{"compound": "near-interface In-O bond (regular, non-defective) in the Al₂O₃/In₀.₅Ga₀.₅As(001) stack with the cation-terminated substrate", "system": "0.5 Å into the amorphous Al2O3 from interface 1, the upper cation-terminated (001) face of In0.5Ga0.5As against Al2O3, total charge 0, reaction: In-O + H2O → In-OH + H-O", "method": "HSE06 + transition-state theory with a kT/h prefactor", "remark": "one path at one site in one model; the products have a lower arrangement; not checked against measurements", "log10 kr (s⁻¹, ZPE-corrected, T = 125 °C)": 3.8, "log10 kr (s⁻¹, ZPE-corrected, T = 400 °C)": 7.7}
{"compound": "dangling bond on a silicon atom with two Si and one O nearest neighbors, in the vicinity of the Al₂O₃/Si(001) interface", "system": "0.6 Å into the Si from interface 2, the lower (001) face of Si against Al2O3, total charge 0, reaction: Si• + NH3 → Si-NH2 + H", "method": "RPBE + transition-state theory with a kT/h prefactor", "remark": "one path at one site in one model; the bonds that change differ from those named; the released atom ends up bonded, not free; not checked against measurements", "log10 kr (s⁻¹, ZPE-corrected, T = 125 °C)": 2.7, "log10 kr (s⁻¹, ZPE-corrected, T = 400 °C)": 7.1}